Simulation summary

Crystal  System  Method  Remark  ΔE‡ (from the adsorbed state) [eV]  Saddle-point energy relative to the separated reactants [eV]  Ea,rev (from adsorbed products) [eV]
amorphous SiO2 with a surface OH concentration of 4.1 per nm²  reaction O-SiH2I* + H2O → O-SiH2(OH)* + HI (co-reactant's ligand exchange; following O-H* + SiH2I2 → O-SiH2I* + HI; the grafted Si is bonded to one O of the surface), periodic surface cell, 1.45 nm²  ωB97M-V//r2SCAN+rVV10 with a CCSD(T) cluster correction  r2SCAN+rVV10 missed its lab check on barriers; one patch of a glass that a learned potential made  0.80  0.30  0.99